Task: estimate the LDA result for the (100) facet of SrCuGaN in P4/nmm (slab thickness = 15.0 Å) (remark: doubtful: it includes the strain energy of another functional's geometry).
Answer: surface formation energy 1.08 J m⁻²

Task: estimate the PET-OMAD-S (machine-learned potential) result for a neutral Au interstitial in PdAu3Al in C2/m (30-atom cell, from the pure elements).
Answer: formation energy E_f 2.63 eV

Q: What does mBEEF give for a neutral H interstitial defect (H_i) in KVS2O8 in C2/m (supercell size: 36 atoms)?
A: The theoretical widest gap in the density of states around EF is 2.043 eV and the theoretical E_gap (HOMO-LUMO) is 0.038 eV.

Task: estimate the LDA result for a Cl dopant on a Se site (Cl_Se) (site 1 of 3) in La8Ge3Se5 in R-3m (site fraction 1/10) (remark: doubtful: it includes the strain energy of another functional's geometry).
Answer: substitution energy E_sub 0.10 eV

Q: What does r2SCAN+SOC give for Ta2Si in Pnma?
A: The theoretical energy band gap is 0.00 eV.
Experiment gives Ta2Si (I4/mcm) a band gap of 0 eV (metallic, no gap).

Q: What does GGA-PBEsol give for AgZnCdAlS4 in I-4?
A: The static k value is 9.1.

Task: estimate the HSE result for the (110) facet of BaAg3Sb2 in C2/m (slab thickness = 4.4 Å).
Answer: E_vac − E_CBM 3.05 eV

Q: What does r²SCAN give for the (101) surface of Sc3Ir2Zn in P4/mmm (6.1 Å film) (remark: doubtful)?
A: The electronic DOS in a window of about ±0.2 eV centered on the Fermi energy is 0.939 states/eV per atom.

Q: What does BEEF-vdW give for a Se dopant on an I site (Se_I) in CaI2 in R-3m (site fraction 1/24)?
A: The total spin moment ms of the cell is 1.002 μ_B.

Task: estimate the r2SCAN+D3(BJ) result for the (110) facet of TiNbPdZn in P4mm (slab thickness = 4.0 Å).
Answer: work function 4.03 eV

Task: estimate the HSE result for a Co dopant on a Fe site (Co_Fe) in double perovskite Ca2FeSbO6 (site fraction 1/4) (remark: not the ground state).
Answer: theoretical widest gap in the density of states around EF 2.650 eV, theoretical E_gap (HOMO-LUMO) 2.650 eV, total spin moment ms of the cell 19 μ_B and maximum site-projected spin moment 4.192 μ_B

Q: What does mBEEF give for the (110) facet of NiAlS2 in I-42d (slab thickness = 3.7 Å)?
A: The maximum site-projected spin moment is 0.874 μ_B.

Task: estimate the TPSS result for the (110) facet of AlAs (slab thickness = 16.1 Å).
Answer: theoretical energy band gap 1.06 eV
Experimentally, bulk AlAs (cubic, F-43m) has a band gap of 2.16 eV (indirect).

Q: What does TM give for Ba substituting for Sr in SrMg5 in P6/mmm (1 in 12)?
A: The electronic DOS in a window of about ±0.4 eV centered on the Fermi energy is 0.598 states/eV per atom.

Task: estimate the rev-vdW-DF2 result for a Bi dopant on a Se site (Bi_Se) (site 2 of 2) in InSbSe in Cm (site fraction 1/12).
Answer: substitution energy E_sub 1.83 eV

Q: What does GGA-PBEsol give for stannite CuZn2InS4?
A: The VRH shear modulus G is 30.46 GPa, the Young's modulus E in the Hill approximation is 80.86 GPa, the elastic constant C11 is 101.9 GPa, the elastic constant C12 is 65.28 GPa, the elastic constant C13 is 66.12 GPa and the elastic constant C33 is 102.7 GPa.

Q: What does rVV10 give for a freestanding sheet of Sr2SeBr2 in R-3m (N = 3 layers)?
A: The E_vac − E_CBM is 3.45 eV.

Q: What does PET-MAD-S 1.6 (machine-learned potential) give for HfWSi2C4 in Cm?
A: The cell volume per atom is 12.3 A^3/atom.

Q: What does HSE give for a Ge dopant on an As site (Ge_As) (9-fold site) in SrRh6As4 in P-6m2 (site fraction 1/12)?
A: The substitution energy E_sub is -0.31 eV.

Task: estimate the HSE result for K2SBr5Cl in I4mm.
Answer: E_f -0.85 eV atom⁻¹

Task: estimate the HSE result for In5NP2Sb2 in R3m.
Answer: theoretical energy band gap 0.00 eV

Q: What does LDA give for ScTe3 in P2_1/m (remark: doubtful)?
A: The electronic DOS in a window of about ±0.4 eV centered on the Fermi energy is 0.280 states/eV per atom.

Q: What does GGA-PBEsol give for the (100) facet of Li2HgSiSe4 in I-42m (slab thickness = 8.6 Å)?
A: The ionization energy is 4.84 eV.

Q: What does r²SCAN give for the (0001) facet of Ba3RhC3N3 in P6_3/m (slab thickness = 11.5 Å)?
A: The ionization energy is 1.81 eV.

Task: estimate the PET-OMat-S (machine-learned potential) result for Ta11W in Cmmm.
Answer: softest optical mode frequency at q = 0 (negative if unstable) 76.48 cm-1

Task: estimate the HSEsol result for P substituting for B (site 1 of 3) in YB4 in P4/mbm (1 in 32).
Answer: electronic DOS in a window of about ±0.4 eV centered on the Fermi energy 0.107 states/eV per atom

Task: estimate the GGA-PBEsol result for Ba3CaMg in Cmcm.
Answer: electronic DOS in a window of about ±0.4 eV centered on the Fermi energy 1.417 states/eV per atom

Q: What does SCAN+rVV10 give for Na2CdCl4 in Cmmm?
A: The E_f is -1.81 eV atom⁻¹.

Task: estimate the GGA-PBEsol result for the (100) facet of EuIn2Ir4Ge4 in I-42m (slab thickness = 10.4 Å).
Answer: surface formation energy 2.00 J m⁻²

Task: estimate the HSE result for the (100) surface of AgCd2AlO4 in I-42m (12.6 Å film).
Answer: theoretical direct band gap 1.440 eV

Q: What does PET-OMat-S (machine-learned potential) give for the (110) facet of W3Mo2Ni in Amm2 (slab thickness = 7.8 Å)?
A: The surface formation energy is 2.89 J m⁻².

Task: estimate the SOGGA result for an As dopant on a Se site (As_Se) in PdSiS2Se in C2/m (site fraction 1/6).
Answer: total spin moment ms of the cell 0.999 μ_B and maximum site-projected spin moment 0.181 μ_B